N_S in CdSSe4Zn4 (Imm2) was studied in the study of a defect (r²SCAN, against HSE06's band edges), where its defect's formation energy in mid-gap, under the growth that favours it equals 1.99 eV.
The (210) surface of CaMgPd (Pnma) was studied in r²SCAN+rVV10, where its surface energy equals 0.96 J/m2.
rock-salt strontium polonide was studied in r2SCAN meta-GGA, where its bulk modulus equals 31 GPa.
BiLaO6Sr2 (P21/c) was studied in the study of doping limits (r²SCAN, against HSE06's band edges), where its n-type doping limit below the conduction-band bottom equals 1.13 eV and its p-type doping limit above the valence-band top equals 1.66 eV.